With HSE06, we obtain for a random alloy of GdAl0.25Sc0.75O3 (Pnma) a theoretical electronic band gap of 6.25 eV. Calculations on rhombohedral Ca3MnNiO6 (No. 167) with r2SCAN+U yield a theoretical electronic band gap of 2.95 eV. Calculations on a random alloy of GdTi0.375Ga0.625O3 (No. 62) with HSE06 yield a theoretical electronic band gap of 2.48 eV. With r2SCAN, we obtain for orthorhombic Ca2O4Zr (No. 55) a theoretical electronic band gap of 4.37 eV. With r2SCAN+rVV10, we obtain for hexagonal ordered W0.25Mo0.75Se2 (No. 187) a theoretical electronic band gap of 0.98 eV. Calculations on a random alloy of Zn0.75Ni0.25O (P63mc) with HSE06 yield a theoretical electronic band gap of 2.00 eV. Experimentally, Bi4GeTe7 (P-3m1) has a band gap of 0.21 eV (electrical resistivity). With r2SCAN+rVV10, we obtain for trigonal Bi4GeTe7 (No. 164) a theoretical electronic band gap of 0.79 eV. With HSE06, we obtain for a random alloy of InPSb (Sb fraction 0.111) (No. 216) a theoretical electronic band gap of 1.15 eV.